scalar-relativistic r2SCAN gives the Nb–Sb pair (neutral atoms, isolated) (lowest-lying electronic state obtained) a relative energy E_rel of the second-lowest vs. the lowest electronic configuration found at 1.4 Å of 0.02 eV, a relative energy E_rel of the second-lowest vs. the lowest electronic configuration found at 1.5 Å of 0.82 eV, a relative energy E_rel of the second-lowest vs. the lowest electronic configuration found at 1.8 Å of 0.32 eV, a relative energy E_rel of the second-lowest vs. the lowest electronic configuration found at 2 Å of 0.49 eV, a relative energy E_rel of the second-lowest vs. the lowest electronic configuration found at 2.2 Å of 0.72 eV and a relative energy E_rel of the second-lowest vs. the lowest electronic configuration found at 2.4 Å of 0.61 eV.